DFT results

DFT-HSE06 gives Ga7P3As3Sb (R3m) (-1.2% axial strain in the [0001] direction) a computed band gap of 0.63 eV. In the lab, Zn0.6Mg0.4O (alloy, wurtzite, P63mc) shows an optical gap of 4.35 eV (film, 298 K, direct-gap plot, excitonic edge, barrier layer, optical transmittance). DFT-PBEsol gives Mg2Zn3O5 (I-4m2) a computed band gap of 1.33 eV. WC gives Al5Ga (Cmmm) a computed band gap of 0.00 eV. HISS gives Al2PSb (Pmc2_1) a computed band gap of 1.74 eV.